Computed values

[r2SCAN meta-GGA] antiperovskite Fe3RhN: CIELAB lightness = 76, a* (CIELAB colour) = -2, yellowness (b*) = -2, C* (CIELAB color) = 3
[r2SCAN meta-GGA] tetragonal Ti-Co-Ni compound Ti2CoNi (P4/mmm, #123): CIELAB lightness = 72, a* (CIELAB colour) = -1, yellowness (b*) = -9, C* (CIELAB color) = 9
[r2SCAN meta-GGA] monoclinic Y-Ir-Al compound Y2Ir2Al (C2/c, #15): CIELAB lightness = 73, a* (CIELAB colour) = 4, yellowness (b*) = -1, C* (CIELAB color) = 4
[r2SCAN meta-GGA] W2Rh3Ir3 (P-6m2): CIELAB lightness = 82, a* (CIELAB colour) = -1, yellowness (b*) = -2, C* (CIELAB color) = 2
[r2SCAN meta-GGA] tetragonal Ba-In-Sn compound Ba2In2Sn5 (P4/mmm, #123): CIELAB lightness = 86, a* (CIELAB colour) = 3, yellowness (b*) = 3, C* (CIELAB color) = 4
[r2SCAN+rVV10] rhombohedral La8AsTe4S3 (R-3m, #166): CIELAB lightness = 47, a* (CIELAB colour) = 2, yellowness (b*) = -11, C* (CIELAB color) = 11
[r2SCAN meta-GGA] hexagonal Ba-Au-In compound BaAu6In4 (P-6, #174): CIELAB lightness = 85, a* (CIELAB colour) = 2, yellowness (b*) = 3, C* (CIELAB color) = 4
[r2SCAN meta-GGA] Ta2W (P-3m1): CIELAB lightness = 76, a* (CIELAB colour) = 1, yellowness (b*) = 1, C* (CIELAB color) = 2